Simulation summary

When HfCl4 adsorbed on a full inhibitor layer of ethanethiol (bound by EtSH + OH* → C2H5S* + H2O; 3.3 per nm²) on amorphous HfO2 with 6.7 OH per 100 Å² of surface (surface cell area 1.19 nm²) is calculated with optB88-vdW//r2SCAN+rVV10 (remark: not checked against measurements; includes a rearrangement of the surface; one patch of a glass that a learned potential made), the E_ads of the molecule (negative = bound) is -1.37 eV.
We ran harmonic transition-state theory on RPBE//rev-vdW-DF2 on the reaction TiNI* + H* → TiN* + HI* on N/Ti-terminated TiN(100) (remark: no saddle, and the path may rise further) and found that its log₁₀(k1/s⁻¹), forward step, per site with θ = 1 for each adsorbed reactant, T = 200 °C is -10.8, its log₁₀(k1/s⁻¹), forward step, per site with θ = 1 for each adsorbed reactant, T = 300 °C is -6.4, its log₁₀(k1/s⁻¹), forward step, per site with θ = 1 for each adsorbed reactant, T = 400 °C is -3.6 and its common logarithm of the rate constant of the back reaction in s⁻¹ per site, at 300 °C and unit coverages is 13.1.
We ran ωB97M-V//r2SCAN+rVV10 on the reaction Al(Me2amd)2* + F* + H(Me2amd)(g) → Al(Me2amd)3* + HF(g) (Me2amd = N,N'-dimethylacetamidinate) at a top Al atom (originally bonded to 5 F) on α-AlF3(01-12) (CN = 5 site) (1.92 nm² supercell) (remark: not checked against measurements; a state may be metastable) and found that its reaction energy for uptake of the ligand is 0.77 eV.
When an O atom (bonded to 1 Ga and 3 Zn; 3.99 Å from the defect) at an O vacancy holding one H (charge -1; as H on metal; the missing O was bonded to 1 In, 1 Ga and 2 Zn; nearest metals Zn at 2.0 Å, In at 2.1 Å, Zn at 2.3 Å, Ga at 2.4 Å and Zn at 2.9 Å) in amorphous In-Ga-Zn oxide (In:Ga:Zn = 5:1:6) is calculated with r2SCAN (remark: such values missed their lab check; a learned potential made the glass; it may ionize in a larger cell; metals trap two of the electrons, and in HSE06 such forms are almost never as stable as charge +1), the C_Q(¹⁷O) is 4.58 MHz and the electric-field-gradient (EFG) asymmetry η is 0.28.
We ran r2SCAN+rVV10 on wurtzite ZnO doped with 50% Mg on the cation sites ((0001) film, equibiaxial strain +1%, one SQS realization, cell contents Zn24Mg24O48) (remark: the same calculation in HSE06 missed its lab check) and found that its calculated energy band gap (counting any defect levels) is 2.43 eV.
When the band of the O-H stretch of hydrogen-bonded OH2 bonded to Al (the 5th highest in wavenumber of 6 such; one mode per cell) on AlN(0001) with Al on-top site coverages θ(OH) = 0.75 and θ(H2O) = 0.25 (1.0 nm² surface cell) is calculated with rev-vdW-DF2 (remark: the slab has an unscreened polarization field), the wave number (harmonic) is 2558 cm^-1.
We ran r2SCAN on Sn at the Σ3 (111)[1-10] symmetric tilt grain boundary in bcc Mo (one solute atom per 0.69 nm²) (remark: only its sign was checked against measurements) and found that its solute-induced change in the work of separation per solute atom in the Rice-Wang model, lowest-energy site on either fracture surface (negative = embrittling) is -1.41 eV and its segregation-induced change in ideal work of fracture per unit area, solute at its most stable site on either fracture surface is -0.33 J/m².
We ran BEEF-vdW on rescaled rev-vdW-DF2 geometries on interstitial F in the subsurface of Al/Ni-terminated NiAl(110) (most stable subsurface site at depths of 2.15 to 4.3 Å, 1.4 F per nm²) (remark: the same calculation in rev-vdW-DF2 missed its lab check on pure metals; reference state: has an imaginary mode, so a lower structure may lie near) and found that its energy relative to adsorbed F is 3.64 eV.
When electron-impact ion-pair formation from gas-phase MoFCl3 giving MoCl3⁺ and F⁻ is calculated with r2SCAN-D4//ωB97X-D3(BJ) (remark: not checked against measurements), the thermochemical onset at 0 K is 10.35 eV.
When an iron interstitial defect in tetragonal BaTiO3 (space group P4mm) is calculated with r2SCAN (remark: the perfect host is probably unstable at 0 K; this charge state isn't settled), the shortest Fe–O bond length, q = +4 is 1.80 Å, the shortest Fe–O bond length, q = +3 is 1.82 Å, the shortest Fe–O bond length, q = +2 is 1.89 Å and the shortest Fe–O bond length, q = +1 is 1.90 Å.
When an N atom (in C8H22HfN3; bonded to 2 C and Hf; one of 2 alike) of the adsorbed product of the step O-Hf(NEt2)3* + NH3 → O-Hf(NH2)(NEt2)2* + HNEt2 (earlier: Hf(NEt2)4 binds at O-H and loses NEt2 as HNEt2) on hydroxylated α-cristobalite SiO2(101) (single silanols, 4.9 OH/nm²) (surface concentration Γ = 0.61 nm⁻²) is calculated with HSE06 ΔSCF on r2SCAN+rVV10 geometries (remark: its lab check passed, but had no case like this; the product may have lower forms), the N 1s core-electron binding energy (CEBE) from the adsorbate-free substrate's vacuum level on a scale anchored to one measured line is 402.75 eV.
We ran transition-state theory on rev-vdW-DF2//r2SCAN+rVV10 on Si2H6 adsorbed on chlorine-passivated Si0.5Ge0.5(100)-(2×1) surface with a single Cl on every dimer atom (1.22 nm² supercell, gas pressure 10 Pa) (remark: not checked against measurements; a lower, reacted state exists; one random arrangement of the alloy) and found that its log10 θeq of the intact molecule at 250 °C, neglecting reactions is -9.2.
We ran LDA on wurtzite ZnO doped with 25% Be on the cation sites ((0001) film, equibiaxial strain +3%, one SQS realization, cell contents Zn36Be12O48) (remark: not checked against measurements) and found that its c-axis longitudinal acoustic velocity with piezoelectric stiffening is 6.73 km s⁻¹.
When a Zn atom (bonded to 4 O; 3.00 Å from the defect) at an O vacancy holding one H (charge -1; as H on metal; the missing O was bonded to 3 Ga; nearest metals Ga at 1.8 Å, Ga at 2.4 Å, Ga at 2.5 Å, Ga at 2.6 Å and Zn at 3.0 Å) in amorphous Ga-Zn-O with Ga:Zn = 2:1 is calculated with LAK on r2SCAN geometries (remark: such values missed their lab check; a learned potential made the glass; metals trap two of the electrons, and in HSE06 such forms are almost never as stable as charge +1), the ⁶⁷Zn C_Q is -16.6 MHz.
We ran optB88-vdW//r2SCAN+rVV10 on the reaction SiMe3(NMe2) → SiMe3* + NMe2* (SiMe3(NMe2) = (dimethylamino)trimethylsilane) on bare Ru(10-10) (0.92 nm² cell) (remark: r2SCAN+rVV10 missed its lab check on barriers; its electronic state is in doubt; r2SCAN+rVV10's magnetism here may be an artefact) and found that its transition-state energy relative to the adsorbed state is 1.20 eV and its TS energy relative to separated reactants is -0.43 eV.
We ran B3LYP-D4/C-PCM with no outer waters on [TiF3(OH)2]− in water (singlet trigonal-bipyramidal complex) and found that its largest harmonic wavenumber is 3789 cm^-1.
When an O atom (bonded to 1 H at 0.96 Å and 2 Al at 1.89 to 1.99 Å; bonded to the added H; 2.6 Å into the amorphous Al2O3 from the interface) at interstitial H (charge +1; 1.9 Å into the amorphous Al2O3 from the interface) in a stack of amorphous HfO2/amorphous Al2O3 heterostructure is calculated with r2SCAN ΔSCF on HSE06 geometries (remark: atoms' shifts narrowly missed their lab check; one small model of the interface), the O 1s binding energy shift with respect to the same atom without the defect is 2.70 eV.
We ran r2SCAN+rVV10 on the removal of one surface atom as Cu(g) on Cl-adsorbed Cu(110) (θ = 11.2 Cl/nm², initially adsorbate-free surface) (0.72 nm² supercell) (remark: not checked against measurements; a rebuilt layer, which a real surface needn't reach; an upper bound) and found that its ΔE_removal at the most favorable site found, with any ligands drawn from the surface is 4.52 eV.
We ran optB88-vdW//r2SCAN+rVV10 on the reaction RuCpEt(CO)2 → Ru(C5H5)(CO)2* + Et* (RuCpEt(CO)2 = dicarbonyl(cyclopentadienyl)(ethyl)ruthenium) on bare C54-TiSi2(001) (1.57 nm² cell) (remark: r2SCAN+rVV10 missed its lab check on barriers; a higher saddle may lie on the way; includes a rearrangement of the surface; the adsorbed molecule has a nearly broken bond; the slab has a lower form) and found that its transition-state energy relative to the adsorbed state is 1.07 eV.
When a silicon–oxygen divacancy in zircon-type HfSiO4 (charge -2, atom: O with 2 Hf at 1.96 Å, 1.8 Å from the defect) is calculated with HSE06 ΔSCF on r2SCAN geometries (remark: such values missed their lab check), the binding-energy shift of the O 1s photoemission peak from its position in the defect-free material is -2.70 eV.
We ran r2SCAN+rVV10 on Bi-doped tetragonal (P42/nmc) Hf0.5Zr0.5O2 with Bi on 12.5% of cation sites and compensating vacancies on 3.12% of O sites (0 GPa, Hf14Zr14Bi4O62 quasirandom supercell, single configuration) (remark: the tetragonal cell is distorted, and is tetragonal only on average) and found that its ECN(O) is 3.3 and its mean bond length at O sites is 2.149 Å.
When one HCl molecule in Si4O5N2 glass (one amorphous cell, at its Si8N4O4 ring bottleneck, nearest atom 1.86 Å from the center in the gas-free matrix, minimum penetrant–matrix distance H–O 2.03 Å) is calculated with r2SCAN+rVV10 (remark: not checked against measurements; a learned potential made the glass; for the intact gas, which may also react with the glass), the energy barrier for permeation from the gas phase to the highest saddle point on the most favourable path through the glass is 2.85 eV, the percolation barrier for diffusion through the glass, measured from the deepest site is 3.14 eV and the ZPVE contribution to the permeation energy barrier is 0.11 eV.
When an O atom (bonded to 1 W at 2.02 Å and 2 Hf at 2.11 to 2.32 Å; 1.7 Å into the orthorhombic Hf0.5Zr0.5O2 from the electrode's outer plane that the polarization points away from) in a stack of orthorhombic Hf0.5Zr0.5O2 between W(001) electrodes with 6.0 more O per nm² is calculated with LAK ΔSCF on r2SCAN geometries (remark: atoms' shifts narrowly missed their lab check; one small model of the interface; the stack has a lower, rebuilt form; the oxide's binding energies are probably too high), the oxygen 1s photoelectron binding energy Eb below the Fermi level, calibrated to one experimental reference line is 529.97 eV.
When a Si dangling bond (backed by three Si, a centre of the Pb family) near the interface of SiO2 on (111)-oriented Si (located in Si, interface 1 at a distance of 1.1 Å) is calculated with HSE06 (remark: one site in one model; this method failed its lab check), the optical (vertical) transition level ε_opt(-1→0) above the valence band edge of Si is 0.63 eV, the reorganisation energy released in charge state 0 after vertical charge transition from -1 is 0.44 eV and the mass-weighted distortion ΔQ (0/-1) is 3.0 amu^½ Å.